NbPt2 [Cmcm] (no spin) was studied in DFT (PBE), where its E_form equals -0.69 eV atom⁻¹.
Within DFT (r2SCAN), MnNaP [P4/nmm] is found to have an E_form of -0.62 eV atom⁻¹.
Within r²SCAN+U, CrF6Li [R-3] is found to have an E_form of -2.56 eV atom⁻¹.
Experiment gives HNiO2 (phase not stated) a formation enthalpy of -391.2 kJ/mol, or -1.014 eV/atom (298 K). Within r²SCAN+rVV10, β-HNiO2 is found to have an E_form of -1.09 eV atom⁻¹.
Mn6Pt9Ga4 [P4/mmm] was studied in DFT (r2SCAN), where its E_form equals -0.68 eV atom⁻¹.
Within r²SCAN+U, CrGe2NaO6 [C2/c] is found to have an E_form of -2.09 eV atom⁻¹.
Within r²SCAN+rVV10, HgO5TeTl3 [P-1] is found to have an E_form of -0.87 eV atom⁻¹.
Within DFT (r2SCAN), Ge6Lu3Ni2Sr [P6/mmm] is found to have an E_form of -0.68 eV atom⁻¹.